Calculated properties

crystal & space group & case & method & remark & result \\
\hline
amorphous InZnO_x (In/Zn = 5/1) & - & O atom (neighbours In at 2.11 Å (which has 6 O), Zn at 2.14 Å (5 O), In at 2.15 Å (5 O), In at 2.20 Å (6 O)), defect-free, quenched sample 4, 1 eV broadening, energy scale calibrated to ZnO's measured peak & LAK with a full core hole on r2SCAN geometries & such values missed their lab check; a learned potential made the glass & O K-edge XANES onset energy at σ = 0.25 Mb 531.81 eV; O K-edge absorption centroid position in the 528–548 eV window 538.29 eV; O K-edge NEXAFS peak position (1st of 3) 533.6 eV; energy position of oxygen K-edge XANES peak 2 of 3 537.7 eV; position of the 3rd of 3 oxygen K-edge X-ray absorption peaks 539.4 eV \\
thermal ALD of Ni on Ni(111) using Ni(Me-amd)2 followed by HI and then H$_{2}$ & - & doses: 10 Pa for 2 s then 100 Pa for 10 s then 100 Pa for 10 s, with 5 s purges, Me-amd: N,N'-dimethylacetamidinate & a mean-field microkinetic model on rev-vdW-DF2 (worse than guessing on published processes) & this model missed its lab check; the model has no sink for the precursor's carbon, so any that stays limits growth; etching; that may be false, as this functional puts deposition too far uphill & net Ni atom uptake per ALD cycle at 400 °C -0.26 atoms/nm² \\
fluorinated bixbyite In$_{2}$O$_{3}$(111), 3.4 bridge-bonded F per nm² & - & recoil ejection of O from the surface, kick along the outward normal to the O atom, which has 4 O-In bonds to the surface and lies 1.83 Å below the highest atom, 1.78 nm² cell at 0 K, one trajectory after a recoil of 8.18 eV & r2SCAN molecular dynamics & - & increase in potential energy at t = 5.48 fs 0.48 eV; increase in potential energy at t = 11.25 fs 1.63 eV; increase in potential energy at t = 16.58 fs 3.02 eV; increase in potential energy at t = 24.33 fs 4.79 eV; increase in potential energy at t = 34.35 fs 5.68 eV; increase in potential energy at t = 46.35 fs 6.16 eV \\
Si$_{0.5}$Ge$_{0.5}$(100)(2×1) surface with one chlorine atom bonded to each end of every dimer & - & surface Si atom (bonded to Cl, Si and 2 Ge, and to N of the adsorbate; 1.9 Å below the adsorbate-free surface's top heavy atom) beside intact adsorbed aniline, coverage 0.82 per nm² & PBEsol ΔSCF on r2SCAN+rVV10 geometries & one random arrangement of the alloy & Si 2p3/2 core-level binding energy (CLBE, from the surface's pre-adsorption vacuum level, aligned to one measured peak) 106.49 eV; E$_{B}$(Si 2p3/2) − E$_{B}$(substrate Si 2p3/2) 1.12 eV \\
Y$_{2}$Si$_{2}$O$_{7}$ in non-crystalline form & - & reaction Si-O + HF → Si-F + H-O of one molecule with one Si-O bond, at one 1.64 Å bond picked for a low transition state, with the attacked Si bonded to 4 O, and the leaving O to 1 Si and 2 Y at angles of 106° and 147° to the bond & rev-vdW-DF2 on r2SCAN+rVV10 geometries & the same calculation in r2SCAN+rVV10 missed its lab check on reaction energies; a learned potential made the glass; other bonds change too; the search is unsure in glasses with a metal; the molecule splits at another bond first & E(product) − E(empty glass) − E(free molecule) -0.36 eV \\
cubic ZnS (F-43m) with Cl on 6.25% of the S sites (1.6×10²¹ cm⁻³) & - & periodic array of neutral dopants, at the undoped r2SCAN lattice, no spin-orbit coupling & LAK on r2SCAN geometries & the same calculation in HSE06 missed its lab check & calculated electron-induced band gap change in the pristine host (jellium model, equal carrier density) 0.001 eV \\
HBr/GaAs(110) (8.9 molecules nm⁻² adsorbed on the clean surface) & - & 1.35 nm² cell & r2SCAN+rVV10 & a rebuilt layer, which a real surface needn't reach; this method missed its lab check on level shifts & E$_{VBM}$ − E$_{vac}$ for the upper half of the slab -5.44 eV; lowest empty level of the top half of the slab, measured from vacuum -3.90 eV \\
reaction NiCl2* + Si* → NiCl* + SiCl* on Ni-terminated δ-Ni2Si(100) (axes b < a < c) precovered with 13.4 Si per nm² & - & 1.05 nm² cell & rev-vdW-DF2 & the barrier may be too low, as DFT didn't follow the whole path & TS Ni···Cl distance (bond cleavage) 2.56 Å; d$_{TS}$(Cl-Si), forming bond 2.26 Å; imaginary frequency of the transition state (magnitude, rigid slab) 31 1/cm; net Bader charge of the adsorbate at the transition state -1.00 e; ZPE difference between transition state and initial state 0.00 eV \\
hydroxylated α-Al$_{2}$O$_{3}$(1$\bar{1}$02) (4.1 terminal OH/nm², 4.1 bridging OH/nm²) & - & band of the Al-O stretch of OH bonded to Al (one mode per cell) at the reacting site before the step O-H* + SiMe3(NMe2) → O-SiMe3* + HNMe2, 1.2 nm² cell & DFT (PBEsol) & - & mean internuclear distance r of the bonds taking part in the stretch 1.810 Å \\
gaseous GaMe(SMe) & - & name: (methanethiolato)(methyl)gallium & binary-encounter-Bethe (BEB) theory on G0W0 levels//ωB97X-D3(BJ) & this method missed its lab check & peak value of the total electron ionisation cross-section Q$_{ion}$ 14.1 Å² \\
atomic H on CO-precovered Ir(211) (7.3 CO/nm²) & - & 1.09 nm² cell & r2SCAN+rVV10//rev-vdW-DF2 & the same calculation in rev-vdW-DF2 missed its lab check on clean surfaces; the layer rearranges into a lower form than its reference & E$_{form}$ (ref. H$_{2}$(g)) -0.66 eV; coverage-induced change in adsorption energy from the clean surface (positive if weaker) 0.25 eV \\
zinc blende GaN with Ca on 25% of the cation sites and Nb on 12.5% of the cation sites & - & stress-free, one quasi-random Ga30Ca12Nb6N48 cell & r2SCAN+rVV10 & - & effective coordination of N atoms 3.3; mean bond length around N 1.981 Å \\
reaction of adsorbed Ta(CH$_{3}$O)(NH$_{2}$) with adsorbed H to form adsorbed Ta(NH$_{2}$) and CH$_{3}$OH on the N-terminated (10$\bar{1}$1) surface of ε-TaN & - & - & r2SCAN+rVV10//rev-vdW-DF2 & the same calculation in rev-vdW-DF2 missed its lab check; the saddle is only one stage's, and another may be higher; DFT didn't follow the whole path & E$_{act}$ vs. separately adsorbed reactants 3.17 eV \\
polar orthorhombic (Pca21) ZrO2 with S on 1.56% of the anion sites & - & stress-free, Zr32O63S cell, uniform polarization reversal through the tetragonal structure & DFT (r2SCAN) & not checked against measurements & E$_{reversed}$ − E$_{initial}$ (dopants fixed in place) 0.1 meV per formula unit; switched charge density along c divided by two (P$_{s}$) 54.0 μC/cm² \\
amorphous InGaO_x (In/Ga = 1/2) & - & H atom (of a hydroxyl; nearest O at 0.986 and 1.74 Å; its O has Ga at 1.86 Å (which has 4 O), In at 2.26 Å (5 O)) at interstitial H (charge -1; as a hydroxyl; nearest metals Ga at 2.4 Å, In at 2.7 Å, Ga at 2.8 Å, Ga at 3.1 Å and Ga at 3.2 Å) & DFT (r2SCAN) & such values missed their lab check, which had only other elements; a learned potential made the glass; metals trap two of the electrons, and in HSE06 such forms are almost never as stable as charge +1; includes a lasting rearrangement of the glass & ²H NMR quadrupolar coupling parameter C_Q 0.230 MHz; quadrupolar asymmetry parameter η$_{Q}$ 0.09 \\
CH3COOH(ads) on clean Ru(10$\bar{1}$0) & - & coverage 1.09 per nm², intact & rev-vdW-DF2 & - & shortest bond from adsorbate C to surface Ru 2.13 Å \\
N-adatom-decorated AlN(0001)-(2×2) covered with H apart from the reacting site & - & reaction C2H5* + H* → C2H6(g) (recombinative desorption) at an adatom and the nearest rest atom (N-C2H5 and Al-H), 1.00 nm² cell & HSE06-D3(BJ)//r2SCAN+rVV10 & r2SCAN+rVV10 missed its lab check on barriers; a lower path may exist & activation barrier 4.15 eV; ΔE‡_rev (adsorbed products) 2.64 eV \\
PtSSe/PtS$_{2}$ heterobilayer (top/bottom) in AbC/BaC stacking, upper layer S-Pt-Se bottom to top & - & sites lettered from the bottom, anions in capitals, strained to a common lattice & rev-vdW-DF2 & not checked against measurements; sensitive to the choice of valence shells & total energy relative to the AbC AcB stacking 2.37 meV per unit cell; perpendicular distance between facing atomic planes of neighbouring layers 2.750 Å \\
m-WO$_{3}$(001)-supported Ru_6 cluster (bare support) & - & lowest flat-lying form & r2SCAN+rVV10 & may include a change of the surface itself; the flat form isn't level & shortest Ru-Ru distance in the cluster 2.31 Å; distance to the nearest surface O atom 1.89 Å; cluster net charge from Bader analysis 2.20 e; sum of the Hirshfeld spin moments of the cluster atoms 1.5 Bohr magnetons; adhesion energy relative to the free cluster frozen in its supported geometry (positive = bound) 7.17 eV \\
amorphous In-Ga-Zn-O (In:Ga:Zn = 1:3:6) & - & Zn atom (neighbours O at 1.93, 1.95, 2.02, 2.25 and 2.32 Å; nearest metal Ga at 2.99 Å; 5.19 Å from the defect) at an O vacancy holding one H (charge 0; as H on metal; the missing O was bonded to 2 Ga and 2 Zn; nearest metals Ga at 1.8 Å, Ga at 2.1 Å, Zn at 2.5 Å, Zn at 2.9 Å and Zn at 2.9 Å) & DFT (r2SCAN) & a learned potential made the glass; this form is never the stable one in HSE06 & N$_{s}$↑ − N$_{s}$↓ in the atom's PAW sphere 0.004 electrons; p component of the local spin magnetization in the PAW sphere 0.002 electrons; d-orbital spin population in the atom's PAW sphere 0.002 electrons \\
Si & - & substitutional Sn next to substitutional Te, net spin 1 μB at charge +1 and 0 μB at charge 0 & DD-r2SCAN & depends on the cell's size & mass-weighted atomic displacement between the relaxed +1 and 0 charge states 0.34 amu^½ Å; maximum atomic displacement between charge states +1 and 0 0.03 Å \\
solid Mg(C8H20N2)(hfac)2 (C8H20N2 has SMILES CCN(CC)CCN(C)C) & - & molecular crystal, space group P21/c, 4 formula units per primitive cell, an ordered model of a disordered crystal & rev-vdW-DF2 & this method missed its lab check on differences between like compounds; melting and decomposition are ignored; this method overstates metal-organics' vapor pressures, on average over tenfold; this functional's sublimation energies depend on the pseudopotentials & log10 of the 25 °C saturation vapor pressure in Pa -2.0; log10 of the 50 °C saturation vapor pressure in Pa -0.4; log10 of the 100 °C saturation vapor pressure in Pa 2.1; log10 of the 150 °C saturation vapor pressure in Pa 4.0; T$_{sub}$ at a vapor pressure of 1 Torr 374 K \\
CuAu-I ordered In$_{0.5}$Ga$_{0.5}$As & P$\bar{4}$m2, no. 115 & substitutional Ru on the Ga site, net spin 0 μB at charge +1 and 1 μB at charge 0 & hybrid DFT (HSE06) & - & mass-weighted atomic displacement between the relaxed +1 and 0 charge states 3.35 amu^½ Å; maximum atomic displacement between charge states +1 and 0 0.14 Å \\
amorphous GaZnO_x (Ga/Zn = 5/1) & - & O atom (bonded to 2 Ga and 1 Zn; 2.79 Å from the defect) at an O vacancy (charge 0; the missing O was bonded to 3 Ga; nearest metals Ga at 1.3 Å, Ga at 1.4 Å, Ga at 3.0 Å, Ga at 3.2 Å and Ga at 3.5 Å) & LAK on r2SCAN geometries & such values missed their lab check; a learned potential made the glass; includes a lasting rearrangement of the glass & C_Q(¹⁷O) -5.38 MHz \\